Ga dangling bond (backed by three N) with added Cl near the interface of SiO2 on the polar faces of GaN, 0.7 Å inside GaN from interface 1, SiO2/GaN on the (0001) Ga face
functional: r²SCAN
remark: one site in one model; one charge is only metastable; a lower structure may be missing; the passivant also bonds to other atoms; the same calculation in HSE06 missed its lab check
defect transition level (+1/0) above E_V of GaN: -0.31 eV

Ga vacancy near the interface of Al2O3 on GaN(0001), 1.6 Å deep in GaN from interface 2, the N-polar (000-1) face of GaN in contact with Al2O3, 4-fold N coordinated
functional: HSE
remark: one site in one model; a metastable level; this method missed its lab check
defect transition level (0/-1) above E_V of GaN: 1.36 eV
trap depth below the GaN conduction band edge, 0/-1 transition: 1.85 eV
defect level (0/-1) above E_V of a-Al2O3: 2.82 eV
E_c − E(0/-1), amorphous Al2O3: 2.62 eV